First-principles data

added copper atom in amorphous SiO2 of low density, +2 charge state, Fermi level at the middle of the gap, averaged over supercells using the most stable site in each by r2SCAN (remark: not checked against measurements; the glass is a bond-switching model) → formation energy with μ_Cu = E(bulk Cu) 5.33 eV, solution energy relative to an isolated Cu atom 1.43 eV
a free-standing (110) film of 8 cation layers cut from polar orthorhombic (Pca21) Hf0.5Zr0.5O2, polar axis c, Hf and Zr in alternate planes, with 1 HF taken up on each face per 37 Å² cell by r²SCAN+rVV10 (remark: not checked against measurements) → Δd_1,2/d_bulk (cation layers counted from the surface, average of both surfaces) -7.5 %, Δd_2,3/d_bulk (cation layers counted from the surface, average of both surfaces) 3.3 %, Δd_3,4/d_bulk (cation layers counted from the surface, average of both surfaces) -1.8 %, Δd_4,5/d_bulk (cation layers counted from the surface, average of both surfaces) 1.0 %
gaseous SnH3Ph⁺, doublet, cation of: trihydrido(phenyl)tin by ωB97X-D3(BJ) → Hirshfeld charge of the tin atom 0.51 e, Hirshfeld charge per terminal H on the central Sn atom -0.05 e, Hirshfeld charge on the phenyl ligand 0.63 e, integrated spin density on the Sn atom (Hirshfeld partitioning) 0.04, Hirshfeld spin population on each terminal H atom bonded to the central Sn 0, Hirshfeld spin population on the phenyl ligand 0.94
gaseous TaS⁻, triplet, anion of: tantalum monosulfide by ωB97X-D3(BJ) → zero-point vibrational energy (ZPVE) 0.031 eV, harmonic vibrational frequency 499 cm⁻¹
aluminum nitride (AlN), Ga_Al–v_N center, in the q = -1 charge state by r2SCAN (remark: such values missed their lab check, which had only other elements) → initial-state Al 2p core-level binding energy shift relative to the pristine crystal for an atom 2.1 Å from the defect center 0.07 eV, initial-state Al 2p BE shift vs. the perfect crystal (avg. of 2 atoms, 2.4 Å from defect center) -0.27 eV, mean Al 2p BE shift vs. defect-free bulk in the initial-state approximation (2 atoms 3.2 Å from the defect centre, lower-valued of 2 groups at this distance) -0.55 eV, mean Al 2p BE shift vs. defect-free bulk in the initial-state approximation (2 atoms 3.2 Å from the defect centre, higher-valued of 2 groups at this distance) -0.44 eV, initial-state Al 2p core-level binding energy shift relative to the pristine crystal for an atom 3.9 Å from the defect center -0.41 eV, initial-state Al 2p core-level binding energy shift relative to the pristine crystal for an atom 4.0 Å from the defect center -0.71 eV
Ta5N6 (space group P63/mcm), interstitial Cu by RPBE on r²SCAN geometries (remark: not checked against measurements) → heat of solution of Cu from bulk copper 2.95 eV
amorphous In-Ga-Zn oxide (In:Ga:Zn = 1:3:2), In atom (neighbours O at 2.06, 2.12, 2.15 and 2.17 Å; H at 1.82 Å; nearest metal Zn at 2.95 Å; 1.82 Å from the defect) at interstitial H (charge -1; as H on metal; nearest metals In at 1.8 Å, Ga at 2.7 Å, Ga at 2.7 Å, Zn at 2.8 Å and Zn at 2.9 Å) by LAK on r²SCAN geometries (remark: such values missed their lab check, which had only other elements; a learned potential made the glass; usually not the lowest form at this charge) → C_Q (e²qQ/h) of ¹¹⁵In -256 MHz, asymmetry parameter of the nuclear quadrupole interaction 0.38
Mo(110) with 3.6×10¹⁴ cm⁻² I adsorbed on the terrace, etch step *MoI + *I → MoI2(g) (the Mo is an adatom, and takes I from the terrace), periodic surface cell, 1.12 nm² in area by r²SCAN+rVV10 (remark: not checked against measurements; other bonds change too; the open-shell product is less sure) → largest cumulative energy rise from any state to a later one on the reaction and desorption pathway 6.18 eV
chlorine incorporated in place of oxygen in an amorphous InGaZnO4 network quenched at 3 kelvin per picosecond, original O-site coordination: 1 Zn + 3 In at 1.98, 2.15, 2.17 and 2.19 Å, respectively by HSE06 (remark: a learned potential made the glass; not checked against measurements; one site in one model; includes a lasting rearrangement of the glass) → (+/-) transition level below the conduction band -0.97 eV
sinoite (Si2ON2), point defect Ar_i, at the chemical-potential limit giving the lowest formation energy, Δμ(Ar) = 0 eV (elemental reference) by r²SCAN with HSE06 band edges (remark: a lower state may be missing; not checked against measurements) → defect formation energy at the valence band maximum (q = 0) 2.44 eV, defect formation energy with EF halfway between the VBM and CBM 2.44 eV
W (space group Im-3m, no. 229), under (112)[11-1] shear, all other stress components relaxed by r2SCAN (remark: past the first instability in r2SCAN) → d(W–W) (most elongated W–W bond, shear strain γ = 31.5%) 3.213 Å, d(W–W) (most elongated W–W bond, shear strain γ = 35%) 3.273 Å, d(W–W) (most elongated W–W bond, shear strain γ = 38.5%) 3.338 Å, d(W–W) (most elongated W–W bond, shear strain γ = 42%) 3.407 Å
a-InGaZnO (In:Ga:Zn = 5:1:6), Zn atom (bonded to 4 O at 1.93 to 2.10 Å), undefected host, quenched structure no. 4 by HSE06 on r²SCAN geometries (remark: such values missed their lab check; a learned potential made the glass) → ⁶⁷Zn C_Q 19.5 MHz